Simulation summary

compound, space group, measured, theory, formation energy [eV per atom]
Cs2Pb2O3, I213, -, r2SCAN+rVV10, -1.4
Pu2ZnSi3, Fmmm, -, r²SCAN, -0.6
Pd(AsF6)Br, P1, -, r2SCAN+rVV10, -1.8
MnCoAl2, P4/mmm, -, r²SCAN, -0.4
Zr2AsPS2, Imm2, -, r²SCAN, -1.4
CuPd2PtO6, Cmmm, -, r2SCAN+U, -0.7
Y2BiF11, Ibam, -, r²SCAN, -3.3
BaLaCuTe3, Pnma, -, r2SCAN+rVV10, -1.5
calcite-type strontium carbonate, R-3c, SrCO3 (Pnma): formation enthalpy = -2.5291 eV/atom (298 K), r²SCAN, -2.4
ZrTi4Cu, P4/mmm, -, r²SCAN, 0.0
Mn2NbV3O12, Pm, -, r2SCAN+U, -2.4
V5Mo, C2/m, -, r²SCAN, -0.1
Nb3SeBr6Cl, P3m1, -, r2SCAN+rVV10, -1.2
Cs3PmNb2O8, P-3m1, -, r²SCAN, -2.8
BaCa2Zn, Cmcm, -, r²SCAN, -0.1
KLiPtCl6, P312, -, r2SCAN+rVV10, -1.4
CaPu3Br8, R-3m, -, r2SCAN+rVV10, -1.9
Ca4ScMg5, P4/mmm, -, r²SCAN, -0.1
Fr2LiAcCl6, Fm-3m, -, r2SCAN+rVV10, -2.5
Cs2EuV4O12, P4/mmm, -, r²SCAN, -2.7
Na2Pb3ThS6, C2/m, -, r2SCAN+rVV10, -1.3
NaLiTi3O7, Fmmm, -, r²SCAN, -3.1
Cs2TlVOF5, I4mm, -, r2SCAN+U, -2.8
MgTi4O8, F-43m, -, r2SCAN+U, -3.2